First-principles data

With r2SCAN, we obtain for the (0001) surface of rhombohedral MgHf4Nb6Sn4C8 (R-3m) a work function of 5.14 eV.
With r²SCAN+rVV10, we obtain for the (0001) surface of PdAlTe2 (R-3m) a work function of 4.79 eV.